Computed values

polar o-phase (Pca21) Hf<sub>0.5</sub>Zr<sub>0.5</sub>O<sub>2</sub> (111) layer between two grounded Ag (111) contacts, 6 cation planes thick, ordered alloy, fcc Ag strained to fit the film, abrupt single-domain model, polarization counted from cubic fluorite by r²SCAN+rVV10 (remark: this method missed its lab check; the electrode is strained by up to 6.6%; an electrode reconstructed; includes any change in the interface's bonding) => change in the electron barrier on polarization switching (pointing away from the electrode minus toward it) 0.68 eV, change in the electron barrier on polarization switching (pointing away from the electrode minus toward it, scaled to a thick film) 0.97 eV, effective screening length 0.135 Å
amorphous phosphosilicate with a 1:8 phosphorus-to-silicon atom ratio (represented by Si<sub>32</sub>P<sub>4</sub>O<sub>74</sub>), one NH3 molecule by r²SCAN+rVV10 (remark: not checked against measurements; the glass is a bond-switching model) => solution energy at the lowest site (from the free gas, negative if bound, median over 5 cells) -0.78 eV, solution energy at the lowest site with zero-point energy (from the free gas, negative if bound, median over 5 cells) -0.60 eV
amorphous InGaZnO_x (In/Ga/Zn molar ratio 4/2/3), O atom (bonded to 3 In and 1 Zn; to 2 In and 1 Zn without the defect; 2.94 Å from the defect) at an O vacancy holding one H (charge +1; as H on metal; the missing O was bonded to 3 In and 1 Zn; nearest metals In at 1.9 Å, Zn at 2.0 Å, In at 2.5 Å, In at 3.1 Å and Zn at 3.5 Å) by DFT-r2SCAN (remark: not checked against measurements; a learned potential made the glass; without the cell's charged background, about 0.2 eV higher per unit of positive charge; with the core hole its sign may differ) => initial-state O 1s binding-energy shift (relative to its element's mean in the defect-free film) 0.41 eV, initial-state O 1s binding-energy shift (relative to the same atom without the defect) 0.55 eV
surface decomposition of SiH<sub>2</sub>I* to SiHI* + H* on the Si termination of Mo<sub>3</sub>Si(110) by optB88-vdW//rev-vdW-DF2 (remark: not checked against measurements) => reaction energy (each species adsorbed separately) 0.11 eV
model 3 of the SiO<sub>2</sub>/Si(001) interface, O atom (bonded to 2 Si at 1.63 to 1.66 Å with an angle of 145°; 2.5 Å from the defect's centre; 0.1 Å into the Si from the interface) at a regular Si-Si bond with added S (charge 0; 1.5 Å into the Si from the interface) in a stack by PBEsol ΔSCF on HSE06 geometries (remark: atoms' shifts narrowly missed their lab check; one small model of the interface; includes this model's interface dipole) => core-level O 1s binding-energy shift (relative to the mean line inside the amorphous SiO2 without the defect) -0.90 eV, initial-state part of the O 1s shift (relative to the mean line inside the amorphous SiO2 without the defect) 0.42 eV, final-state (screening) part of the O 1s shift (relative to the mean line inside the amorphous SiO2 without the defect) -1.32 eV
Q³ α-cristobalite SiO<sub>2</sub>(101) surface (4.9 SiOH nm⁻²), band of the O-H stretch of hydrogen-bonded OH bonded to Si (the highest in wavenumber of 3 such; one mode per cell) at the reacting site after the step O-H* + Si(nPr)(OMe)3 → O-Si(nPr)(OMe)2* + MeOH, 1.6 nm² cell by r²SCAN+rVV10 (remark: the product may have lower forms) => mean length of the stretching bonds 0.972 Å, Cartesian force constant between the bond's two atoms (along the bond) 45.6 eV/Å², hydrogen-bond length from H to O 2.18 Å
gas-phase dissociation Ir(hfac)(CO)2 → Ir(hfac)(CO) + CO, hfac: hexafluoroacetylacetonato by B2GP-PLYP-D3(BJ)//ωB97X-D3(BJ) (remark: not checked against measurements) => bond dissociation energy at 0 K 3.18 eV
dissociation of adsorbed HF into F* and H* on Ir(211) at a F precoverage of 14.6 nm⁻², 1.09 nm² cell by harmonic transition-state theory on RPBE//rev-vdW-DF2 (remark: an adsorbed state may be short-lived; the layer has a lower arrangement that the search missed; the layer rearranges into a higher form than its reference, and a lower one may exist; only an estimate, as no saddle converged) => log10 of the forward rate constant in s⁻¹ (200 °C) -10.2, log10 of the forward rate constant in s⁻¹ (300 °C) -6.5, log10 of the forward rate constant in s⁻¹ (400 °C) -4.0